DFT results

Ti3W5 (Im-3m) by hybrid DFT (HSE06) => near-Fermi-level density of states (DOS, window half-width ≈ 0.2 eV) 0.895 states/eV per atom
Ba4SrO5 (I4/m), [110]–[001] shear strain: +3.38% by DFT (r2SCAN) => average nearest-neighbor distance ⟨d_NN⟩ 2.665 Å, min. O–1NN distance 2.610 Å, distance from oxygen to the furthest atom in its first coordination sphere 2.880 Å
WRu3 (Pmm2) by MACE-MPA-0 (machine-learned potential) => V/N 15 Å³ per atom
Pb2MgSnSe4 (P2/m), uniaxially strained by +0.75% along [010] by CHGNet 0.3.0 (machine-learned potential) => min. optical phonon freq. at Γ (imag. as negative) 19.03 cm^-1